DFT results

HISS predicts that an O vacancy in amorphous In-Ti oxide (In:Ti = 5:1) (19 sampled sites that can trap electrons, Fermi level at the conduction band minimum) (remark: a learned potential made the glass; not checked against measurements; single trapped electrons weren't searched, and may be lower in hybrids) has a share of sites whose stable charge is +2 of 68 % and a share of sites whose stable charge is 0 of 32 %.